First-principles data

DFT (PBEsol) run on BaGaBO3F2 in P-62c, hexagonal finished: theoretical density = 5.153 g/cc, mean nearest-neighbour distance = 1.767 Å, unit-cell edge length a = 4.878 Å, length of lattice vector c = 9.504 Å, ⟨d_NN⟩ (Ga site, 5-fold coordination) = 1.901 Å
DFT (PBE) run on Ta3V3Sb2 in Pmm2, orthorhombic finished: theoretical density = 11.48 g/cc, mean nearest-neighbour distance = 2.616 Å, unit-cell edge length a = 5.084 Å, length of lattice vector b = 5.223 Å, length of lattice vector c = 5.114 Å, ⟨d_NN⟩ (V site, 14-fold coordination) = 2.992 Å
r2SCAN meta-GGA run on HfTaC2 in Cm, monoclinic finished: theoretical density = 13.59 g/cc, mean nearest-neighbour distance = 2.256 Å, unit-cell edge length a = 10.17 Å, length of lattice vector b = 4.532 Å, length of lattice vector c = 6.431 Å, conventional unit cell angle β = 108.5 deg [experiment: Ta0.5Hf0.5C (alloy, rock salt, Fm-3m): density 13.6 g/cm³ (X-ray diffraction)]
rev-vdW-DF2 run on MgSnO2 in P21/m, monoclinic finished: theoretical density = 4.490 g/cc, mean nearest-neighbour distance = 2.043 Å, unit-cell edge length a = 4.987 Å, length of lattice vector b = 3.559 Å, length of lattice vector c = 7.494 Å, conventional unit cell angle β = 103.3 deg